First-principles data

* cubic tantalum carbide (TaC) (Fm-3m), argon trapped by the carbon vacancy: DFT-r2SCAN (remark: not checked against measurements; the small cell strains the interstitial, raising its energy) log10 of the vacancy concentration per host atom required to trap 50% of the Ar at 100 °C -66.4, log10 of the vacancy concentration per host atom required to trap 50% of the Ar at 400 °C -36.4, log10 of the vacancy concentration per host atom required to trap 50% of the Ar at 800 °C -22.5
* hexagonal tantalum nitride (TaN) (P-62m), argon trapped by the tantalum vacancy, most stable of the nonequivalent Ta vacancy sites: DFT-r2SCAN (remark: not checked against measurements; the small cell strains the interstitial, raising its energy; includes the vacancy's move to another kind of site) log10 of the vacancy concentration per host atom required to trap 50% of the Ar at 100 °C -98.7, log10 of the vacancy concentration per host atom required to trap 50% of the Ar at 400 °C -55.1, log10 of the vacancy concentration per host atom required to trap 50% of the Ar at 800 °C -34.9